crystal  space group  case  theory  remark  result
gaseous XeF2⁻  -  doublet, anion of: xenon difluoride  ωB97X-D3(BJ)  -  Xe(center)–F(ligand) distance 2.429 angstrom; F–Xe–F angle 180 degrees
non-crystalline In–Ga–Zn oxide with [In]:[Ga]:[Zn] = 10:1:1  -  In atom (neighbours O at 2.05, 2.05, 2.11, 2.28 and 2.31 Å; nearest metal Zn at 3.06 Å; 2.58 Å from the defect) at an O vacancy (charge +2; the missing O was bonded to 2 In and 1 Zn; nearest metals In at 2.1 Å, Zn at 2.2 Å, In at 2.6 Å, In at 3.3 Å and In at 3.4 Å)  r2SCAN ΔSCF  not checked against measurements; a learned potential made the glass; without the cell's charged background, about 0.2 eV higher per unit of positive charge  In 3d binding energy relative to the average for indium in the defect-free film 0.18 eV
α-cristobalite SiO2(101) with 4.9 single silanols per nm²  -  reaction O-Hf(OMe)3* → O-HfH(OMe)2* + H2C=O (β-hydride elimination; following O-H* + Hf(OMe)4 → O-Hf(OMe)3* + MeOH; the grafted Hf is bonded to one O and one OH of the surface), 1.63 nm² cell  r2SCAN+rVV10  the saddle may be that of another motion  net Bader charge of the reacting Hf atom at the saddle point 2.61 e; net Bader charge of the reacting C atom at the saddle point 1.04 e; net Bader charge of the reacting O atom at the saddle point -1.20 e; net Bader charge of the reacting H atom at the saddle point -0.56 e
low-density a-InGaZnO4 (ρ = 5.53 g/cm³)  -  Ga atom (neighbours O at 1.84, 1.84, 1.89, 1.98 and 2.15 Å; nearest metal Zn at 3.03 Å; 2.56 Å from the defect) at interstitial H (charge +1; as a hydroxyl; nearest metals Zn at 2.4 Å, Ga at 2.6 Å, Ga at 2.6 Å, In at 3.1 Å and Zn at 3.2 Å)  HSE06 ΔSCF on r2SCAN geometries  not checked against measurements; a learned potential made the glass; without the cell's charged background, about 0.2 eV higher per unit of positive charge  Ga 2p binding energy relative to the average for gallium in the defect-free film -0.07 eV
transition state of the gas-phase protolysis RuCp2 + HI → RuCpI + CpH  -  singlet path  ωB97X-D3(BJ)  -  imaginary frequency magnitude 347 cm⁻¹; Hirshfeld fragment charge (first reactant) 0.57 e
cubic TiC  Fm-3m, cubic  Co diffusion via vacancies, on C's site, paired with a vacancy of C  RPBE on r2SCAN geometries  not checked against measurements  Eb(solute–vacancy), with Eb > 0 for attraction 0.22 eV
an isolated pair of neutral O and Sb atoms  -  lowest electronic state found  scalar-relativistic r2SCAN  -  energy of the next electron configuration found above the lowest at 0.4 Å separation 0.04 eV; energy of the next electron configuration found above the lowest at 0.6 Å separation 0.13 eV; energy of the next electron configuration found above the lowest at 0.7 Å separation 0.74 eV; energy of the next electron configuration found above the lowest at 0.8 Å separation 0.66 eV; energy of the next electron configuration found above the lowest at 0.9 Å separation 0.88 eV; energy of the next electron configuration found above the lowest at 1 Å separation 0.20 eV
tetragonal CuAl2  I4/mcm, tetragonal  Cu self-interstitial  LAK + defect scattering theory  not checked against measurements  Tr(Δρ0)/(3c) (c → 0) 4.14 μΩ cm per at.%